Calculated properties

Within collision-limit rate theory on ωB97M-V//ωB97X-D3(BJ), the gas-phase ligand exchange Ti(CH3)Cl3 + AlH(CH3)2 → TiH(CH3)Cl2 + Al(CH3)2Cl (remark: not checked against measurements; no saddle was found, and the real rate may be far lower) is found to have a base-10 logarithm of an upper bound on the probability of reaction per collision (100 °C, high-pressure limit) of -0.7, a base-10 logarithm of an upper bound on the probability of reaction per collision (200 °C, high-pressure limit) of -0.5, a base-10 logarithm of an upper bound on the probability of reaction per collision (300 °C, high-pressure limit) of -0.4 and a base-10 logarithm of an upper bound on the probability of reaction per collision (400 °C, high-pressure limit) of -0.3.
the gas-phase conversion of Ti(NH₂)₂F₂ to Ti(NH₂)₃F via protonolysis by NH₃ with release of HF was studied in collision-limit rate theory on ωB97M-V//ωB97X-D3(BJ) (remark: this method missed its lab check on rates; no saddle was found, and the real rate may be far lower), where its base-10 logarithm of an upper bound on the probability of reaction per collision (100 °C, high-pressure limit) equals -15.2, its base-10 logarithm of an upper bound on the probability of reaction per collision (200 °C, high-pressure limit) equals -12.1, its base-10 logarithm of an upper bound on the probability of reaction per collision (300 °C, high-pressure limit) equals -10.0 and its base-10 logarithm of an upper bound on the probability of reaction per collision (400 °C, high-pressure limit) equals -8.5.
Within collision-limit rate theory on ωB97M-V//ωB97X-D3(BJ), gas-phase ligand exchange between HfH₂I₂ and AlH₃ to form HfH₃I and AlH₂I (remark: not checked against measurements; no saddle was found, and the real rate may be far lower; the pair may be trapped as a complex) is found to have a base-10 logarithm of an upper bound on the probability of reaction per collision (100 °C, high-pressure limit) of -6.2, a base-10 logarithm of an upper bound on the probability of reaction per collision (200 °C, high-pressure limit) of -4.8, a base-10 logarithm of an upper bound on the probability of reaction per collision (300 °C, high-pressure limit) of -3.8 and a base-10 logarithm of an upper bound on the probability of reaction per collision (400 °C, high-pressure limit) of -3.1.
gas-phase ligand exchange between ScHCl₂ and SiH₄ to form ScH₂Cl and SiH₃Cl was studied in collision-limit rate theory on ωB97M-V//ωB97X-D3(BJ) (remark: not checked against measurements; no saddle was found, and the real rate may be far lower), where its base-10 logarithm of an upper bound on the probability of reaction per collision (100 °C, high-pressure limit) equals -18.5, its base-10 logarithm of an upper bound on the probability of reaction per collision (200 °C, high-pressure limit) equals -14.4, its base-10 logarithm of an upper bound on the probability of reaction per collision (300 °C, high-pressure limit) equals -11.8 and its base-10 logarithm of an upper bound on the probability of reaction per collision (400 °C, high-pressure limit) equals -9.9.
the formation of Hf(SiF₂I)I₃ from HfI₄ and SiF₂ via gas-phase insertion was studied in collision-limit rate theory on ωB97M-V//ωB97X-D3(BJ) (remark: this method missed its lab check on rates; no saddle was found, and the real rate may be far lower; may be far slower at low pressure; the bond is only partly broken in the product), where its base-10 logarithm of an upper bound on the probability of reaction per collision (100 °C, high-pressure limit) equals -0.6, its base-10 logarithm of an upper bound on the probability of reaction per collision (200 °C, high-pressure limit) equals -1.3, its base-10 logarithm of an upper bound on the probability of reaction per collision (300 °C, high-pressure limit) equals -1.8 and its base-10 logarithm of an upper bound on the probability of reaction per collision (400 °C, high-pressure limit) equals -2.1.